We ran r²SCAN50 on BeMg₅S₃Te₃ (No. 8) and found that its theoretical bandgap is 5.39 eV. We ran DFT-HSE06 on the (100) surface of VRu4Ge3 (I4/mmm) (8.4 Å film) and found that its theoretical bandgap is 0.00 eV.